Calculations on a single W adatom on the Ta(110) surface whose outermost layer is one-quarter Ir with DFT-PBEsol (remark: not checked against measurements; the added element's arrangement is assumed) yield a hopping diffusion barrier in the easiest direction of 1.885 eV and a barrier for exchange with a surface atom of 1.293 eV.
Calculations on a boron dopant on an indium site in cubic In2O3 (In site with C2 point symmetry, q = +3, N_unpaired = 1, off-site B, no scattering by free carriers) with HSE06 (partly with r2SCAN force constants) + T-matrix and Boltzmann transport (remark: the same calculation in r2SCAN missed its lab check on dopants that give free carriers; the defect's scattering is probably a little low; leaves out scattering by the defect's spin or reorientation) yield a lattice thermal conductivity at 300 K (1e17 defects/cm³) of 12.7 W/(m K), a lattice thermal conductivity at 300 K (1e18 defects/cm³) of 12.7 W/(m K), a lattice thermal conductivity at 300 K (1e19 defects/cm³) of 12.1 W/(m K) and a lattice thermal conductivity at 300 K (1e20 defects/cm³) of 9.34 W/(m K).
With DFT-HSE06, we obtain for an O vacancy near the interface of orthorhombic Hf0.5Zr0.5O2(100) on amorphous Al2O3 (2.3 Å into the amorphous Al2O3 from interface 1, total charge +1, reaction: H in the O vacancy → the vacancy + H on a nearby anion) (remark: one path at one site in one model; the products have a lower arrangement; not checked against measurements) a reverse barrier of 0.97 eV and a reaction energy (final less initial state) of 2.40 eV.
With harmonic transition-state theory on r2SCAN+rVV10//rev-vdW-DF2, we obtain for the reaction Ru(cymene)(chd)* → Ru(cyclo[C(CH(CH3)2)CHCHC(CH2)CHCH])(chd)* + H* on Ru(0001) precovered with 5.0 O per nm² (1.59 nm² cell, chd: 1,3-cyclohexadiene, cymene: p-cymene) (remark: the same calculation in rev-vdW-DF2 missed its lab check on clean surfaces' barriers; any barrier to entering the layer is left out; may be too fast, as any rise to the separated fragments isn't counted) a log10 of the reaction probability per collision from the gas (300 °C, if the layer doesn't block it) of 0.0.
With PW6B95-D3(BJ)//ωB97X-D3(BJ), we obtain for the complex of TiH2F2 with AlH2F formed when TiHF3 and AlH3 exchange ligands in the gas phase (spin singlet) (remark: not checked against measurements) an enthalpy at 298 K relative to the separated reactants of -105.7 kJ/mol.
With r2SCAN+rVV10, we obtain for an antimony dopant on a germanium site in triclinic Ge4SeS3 (space group P-1, no. 2) (ordered alloy, Wyckoff position 2i, coordinated by 3 S at an average distance of 2.44 Å) a Bader charge of the Sb atom (defect charge +1) of 1.23 e and a Bader charge of the Sb atom (defect charge -1) of 0.71 e.
Calculations on a short-circuited TaN(111)/Al0.86B0.14N(0001)/TaN(111) capacitor with a wurtzite film and Ta-terminated electrodes (8 cation planes thick, ordered alloy (minority cations in zigzag chains), epitaxially strained rock-salt TaN, single polar domain, cation planes indexed along the polarization direction) with r2SCAN+rVV10 (remark: not checked against measurements; an interface reacted) yield an out-of-plane polar cation-anion offset in cation plane 1 of 0.56 Å, an out-of-plane polar cation-anion offset in cation plane 2 of 0.57 Å, an out-of-plane polar cation-anion offset in cation plane 3 of 0.56 Å, an out-of-plane polar cation-anion offset in cation plane 4 of 0.56 Å, an out-of-plane polar cation-anion offset in cation plane 5 of 0.56 Å and an out-of-plane polar cation-anion offset in cation plane 6 of 0.56 Å.
Calculations on the reaction 1/2 Cl2(g) → Cl(surface) on W(110) with 10.6 Cl atoms per nm² coadsorbed with a pre-existing (2×1) half monolayer of O in three-fold hollow sites (simulation cell with a 1.13 nm² cross-section parallel to the surface) with RPBE//r2SCAN+rVV10 (remark: r2SCAN+rVV10 missed its lab check; a rebuilt layer, which a real surface needn't reach) yield a mean reaction energy (from zero up to this coverage) of -1.09 eV and a mean reaction energy (from 7.1 per nm² up to this coverage) of -0.68 eV.
With r2SCAN ΔSCF, we obtain for an O atom (bonded to 2 Si at 1.64 to 1.66 Å with an angle of 123°; 2.8 Å from the defect's centre; 3.2 Å into the amorphous SiO2 from the electrode's outer plane) at N on O's site (1.5 Å outside the electrode's outer plane) in a stack of Mo(110)–amorphous SiO2–Mo(110) junction with O added at an areal density of 1.8 nm⁻² (remark: atoms' shifts narrowly missed their lab check; one small model of the interface; the stack has a lower, rebuilt form; the oxide's binding energies are probably too high) a core-level O 1s binding energy (from the Fermi level, calibrated to one measured line) of 531.89 eV.
Calculations on a free-standing (112) slab, 0.66 nm thick, of tetragonal NbP (space group I41md, no. 109) (6-atomic-layer slab, asymmetric termination, ordered N adsorption on the Nb-terminated top side at a coverage of 3.4 × 10¹⁴ atoms/cm²) with PBEsol on rescaled r2SCAN geometries (remark: this method missed its lab check on elements' work functions) yield a work function (mean of the top and bottom faces) of 4.60 eV.
With HISS + transition-state theory with r2SCAN prefactors, we obtain for oxygen vacancy (V_O) in amorphous tin zinc oxide with Sn:Zn = 1:1 (average over sites) (remark: a learned potential made the glass; not checked against measurements) a log10 of the lowest-barrier hop's rate per second (charge +2, the vacancy moves, at 100 °C) of 5.0, a log10 of the lowest-barrier hop's rate per second (charge +2, the vacancy moves, at 250 °C) of 7.3 and a log10 of the lowest-barrier hop's rate per second (charge +2, the vacancy moves, at 400 °C) of 8.6.
With DD-PBE0 on HSE06 geometries, we obtain for a magnesium dopant on a hafnium site complexed with a magnesium dopant on a hafnium site in polar orthorhombic HfO2 (space group Pca21, no. 29) (charge -1, spin 1/2, about C1 symmetry, nucleus: Hf with 7 O at 2.04 to 2.50 Å, 3.25 Å from the atom with the most spin) (remark: this charge is never the stable one; the electron may be partly the host's own; the isotropic part lacks core polarization) an isotropic ¹⁷⁷Hf hyperfine coupling a of 0.11 MHz and an axial ¹⁷⁷Hf hyperfine coupling b (A∥ = a + 2b) of 2.21 MHz.
Calculations on an O atom (bonded to 1 In, 1 Ga and 2 Zn; 3.26 Å from the defect) at interstitial H (charge +1; as a hydroxyl; nearest metals Zn at 2.4 Å, Zn at 2.6 Å, Zn at 2.8 Å, Ga at 2.9 Å and In at 3.0 Å) in amorphous indium gallium zinc oxide with an atomic ratio of In:Ga:Zn = 1:1:2 with DFT-r2SCAN (remark: such values missed their lab check; a learned potential made the glass; includes a lasting rearrangement of the glass) yield a quadrupole coupling C_Q of ¹⁷O of 3.05 MHz and a field-gradient asymmetry η of 0.75.
Calculations on a vanadium dopant on a hafnium site in tetragonal HfSiO4 (space group I41/amd, no. 141) (charge 0, spin 1/2, about D2d symmetry, nucleus: V with 8 O at 2.05 to 2.17 Å, part of the defect and with the most spin) with DD-PBE0 on HSE06 geometries yield a net spin on the atom (in its Voronoi cell) of 1.052 electrons.
With r2SCAN ΔSCF on r2SCAN+rVV10 geometries, we obtain for a Cl atom (bonded to Si and Ni of the surface) of reacted NbCl5 (split into Cl3Nb (on Ni and Si), Cl (on Si) and Cl (on Ni and Si)) on bare NiSi(010), in the setting Pnma, whose b is the shortest axis (coverage 0.89 per nm²) (remark: not checked against measurements; the thin slab distorts; the surface is metastable, as it has a lower form; other products may be lower) a core-level Cl 2p3/2 binding-energy shift (relative to Cl bonded to Nb in gaseous NbCl5, a mean over 5 such atoms, after adding the adsorbate-free surface's work function) of -2.87 eV, an initial-state part of the Cl 2p3/2 shift (relative to Cl bonded to Nb in gaseous NbCl5, a mean over 5 such atoms, after adding the adsorbate-free surface's work function) of -0.66 eV and a final-state (screening) part of the Cl 2p3/2 shift (relative to Cl bonded to Nb in gaseous NbCl5, a mean over 5 such atoms, after adding the adsorbate-free surface's work function) of -2.21 eV.
Calculations on the reaction Si-O + NH3 → Si-NH2 + H-O of one molecule with one Si-O bond in boron-doped amorphous silica (4 B per 15 Si, Si30B8O72 supercell) (at one 1.63 Å bond picked for a low transition state and for a low product, with the attacked Si bonded to 4 O, and the leaving O to 1 B and 1 Si at an angle of 137° to the bond) with PBE0-D3(BJ) on r2SCAN+rVV10 geometries (remark: the same calculation in r2SCAN+rVV10 missed its lab check on reaction energies; the glass is a bond-switching model) yield a reaction energy (from the free gas and the empty glass, negative if favourable) of -0.35 eV.